Simulation summary

* reaction Mo((CH3)3CN)2(N(CH3)2)2(g) + 7/2 CH3OH(g) → Mo(s) + 4 HN(CH3)2(g) + 7/2 CO(g) + 4 CH4(g): RPBE//rev-vdW-DF2 (remark: this method missed its lab check, putting depositions too far uphill) ΔE_rxn (electronic) 0.79 eV, free energy change of the reaction at 200 °C, 1 bar of each gas -4.56 eV, free energy change of the reaction at 300 °C, 1 bar of each gas -5.57 eV, free energy change of the reaction at 400 °C, 1 bar of each gas -6.55 eV
* amorphous indium gallium zinc oxide with an atomic ratio of In:Ga:Zn = 4:1:1, In atom (neighbours O at 2.04, 2.05, 2.09, 2.13 and 2.21 Å; nearest metal Ga at 2.99 Å; 3.76 Å from the defect) at an O vacancy (charge +2; the missing O was bonded to 4 In; nearest metals In at 2.2 Å, In at 2.2 Å, In at 2.7 Å, In at 3.4 Å and In at 3.7 Å): HSE06 ΔSCF on r2SCAN geometries (remark: not checked against measurements; a learned potential made the glass; includes a lasting rearrangement of the glass; without the cell's charged background, about 0.2 eV higher per unit of positive charge) In 3d binding energy relative to the average for indium in the defect-free film -0.66 eV
* anatase TiO2 [I41/amd], Al_{Ti}-V_{O} associate, charge +2, spin 1/2, about C1 symmetry, nucleus: O with 3 Ti at 1.92 to 2.00 Å, 2.73 Å from the atom with the most spin: PBEsol on HSE06 geometries (remark: the defect's images may have set the spin's place) isotropic part of the ¹⁷O hyperfine tensor -6.06 MHz, ¹⁷O dipolar hyperfine coupling T (A∥ = a_iso + 2T) -9.04 MHz, nuclear quadrupole coupling constant of ¹⁷O -0.94 MHz, atomic spin population (Voronoi partitioning) 0.058 electrons
* pristine ruthenium (0001) substrate, N atom (bonded to 3 C, and to Ru of the surface; one of 2 alike) of intact adsorbed 1,3-dimethylimidazol-2-ylidene, areal coverage of 0.99 per square nanometer: RPBE ΔSCF on r2SCAN+rVV10 geometries (remark: not checked against measurements) core-level N 1s binding-energy shift (relative to N bonded to 3 C in gaseous IMe, after adding the adsorbate-free surface's work function) -0.64 eV
* AbA BcB AbA polytype of 3-layer MoSe2, sites labeled bottom to top, uppercase for anions, external vertical electric field D/ε0, upward taken as positive, frozen geometry: rev-vdW-DF2 (remark: not checked against measurements) area-normalized OOP electronic polarizability over ε_0 (slope of the potential step ΔV vs. applied field) 17.06 angstrom
* BPSG with an atomic ratio B:P:Si = 3:2:14 (modeled as Si28B6P4O75), reaction P-O + H2O → P-OH + H-O of one molecule with one P-O bond, at one 1.58 Å bond selected for low product energy, attacked P coordinated by 4 O, leaving O by 1 P and 1 Si, P–O–Si angle 122°: rev-vdW-DF2 on r2SCAN+rVV10 geometries (remark: barely checked against measurements; the glass is a bond-switching model; other bonds change too; probably about 0.2 eV too low, to judge by coupled cluster on molecules) relative TS energy ΔE_TS (w.r.t. the gas-phase reactant and guest-free glass) 1.07 eV, E_act with respect to the molecule's most favorable state next to the bond 1.59 eV
* non-crystalline InGaZnO4, O atom (bonded to 1 In, 2 Ga and 1 Zn at 1.90 to 2.20 Å), defect-free quenched configuration #4: r2SCAN (remark: such values missed their lab check; a learned potential made the glass) ¹⁷O quadrupolar coupling constant C_Q -2.45 MHz, η (EFG) 0.69
* aqueous conversion of [Ti(C3H6NO2)(OH)3(H2O)] (distorted octahedral, singlet, ligand bound by 1 amine N and 1 carboxyl O) to [Ti(C3H7NO2)(OH)4] (trigonal bipyramidal, singlet, ligand bound by 1 carboxyl O, protonated at amine N), balanced by liquid water; ligand, in any protonation state: β-alaninate: LC-ωPBE-D3(BJ)/SMD//B3LYP-D4 with no outer waters (remark: not checked against measurements) ΔG°(25 °C) -3.1 kJ/mol
* wurtzite AlN with Mg and Zr substituting for 25% and 25% of all cations, respectively, and occupying entire [0001] cation columns, Al24Mg12Zr12N48 supercell, cell relaxed to zero stress, no domain walls: HSE06 (remark: the same calculation in r2SCAN+rVV10 missed its lab check) piezoelectric charge constant d33 23.4 pm/V, piezoelectric charge constant d31 -8.2 pm/V, piezoelectric charge constant d15 -2.0 pm/V, effective piezoelectric coefficient d33,f of a clamped film along c 13.90 pm/V
* hydroxylated monoclinic ZrO2(-111) facet bearing 4.5 bridging OH groups per square nanometer, reaction [C4H8O]H* + Ru(EtCp)2 → [C4H8O]Ru(EtCp)* + EtCpH (Ru(EtCp)2 = bis(ethylcyclopentadienyl)ruthenium) at a full inhibitor layer of butanal (bound by butanal + H* → C4H9O*; 3.0 per nm²), less one molecule per cell,, cell footprint 1.33 nm²: ωB97M-V//r2SCAN+rVV10 (remark: not checked against measurements) adsorbed-product state energy with respect to the isolated reactants 1.27 eV
* amorphous indium gallium zinc oxide with an atomic ratio of In:Ga:Zn = 5:1:3, O atom (bonded to 1 In, 1 Ga and 1 Zn; to 1 In, 1 Ga and 2 Zn without the defect; 3.19 Å from the defect) at an O vacancy holding one H (charge +1; as H on metal; the missing O was bonded to 2 In and 2 Zn; nearest metals Zn at 1.7 Å, In at 2.5 Å, In at 2.7 Å, Zn at 2.8 Å and Ga at 3.1 Å): HSE06 on r2SCAN geometries (remark: such values missed their lab check; a learned potential made the glass; includes a lasting rearrangement of the glass) ¹⁷O quadrupolar coupling constant C_Q 6.42 MHz
* clean InN(0001) 2x2, In adatom model, neutral Ga atom on In's site, cell cross-section 1.30 nm² parallel to the surface: HSE06-D3(BJ)//r2SCAN+rVV10 (remark: r2SCAN+rVV10 missed its lab check) segregation energy from the fifth atomic layer to the top atomic layer (a site that bears an adatom) (negative if favourable) 0.06 eV